Calculated properties

crystal, symmetry, system, functional, remark, highest zone-center phonon frequency [cm⁻¹]
monoclinic Sn2AgCuN2O2, #6, on the lattice of CuAgGe2N2O2, GGA-PBEsol, without LO-TO splitting, 776
tetragonal SnInAgTe4, #82, -, PET-OMat-S (machine-learned potential), without LO-TO splitting, 176
half-Heusler BiIrHf, #216, -, GGA-PBEsol, without LO-TO splitting, 159
tetragonal LiLaOSe, #129, -, r²SCAN, without LO-TO splitting, 487
orthorhombic Cs4Br3I, #65, on the lattice of Fr4Br3I, r²SCAN, without LO-TO splitting, 71
monoclinic CdPbBr2I2, #12, -, HSE06+D3, without LO-TO splitting, 134
orthorhombic Sn3CoHf2, #65, -, HSE, without LO-TO splitting, 224
WMo2Se2Te4, P-6m2, -3% biaxial strain in the (0001) plane, rVV10, without LO-TO splitting, 283
Tl3TaSe4, I-43m, -, PET-OMat-S (machine-learned potential), without LO-TO splitting, 263
SrAl4O7, C2/c, "+2% uniaxial strain along [010], other dimensions held", GGA-PBEsol, without LO-TO splitting, 914
trigonal ZnPb2I6, #162, -, PET-OMAD-S+D3(BJ) (machine-learned potential), without LO-TO splitting, 130
tetragonal Ga5P4As, #82, -, GFN1-xTB (tight binding), without LO-TO splitting, 339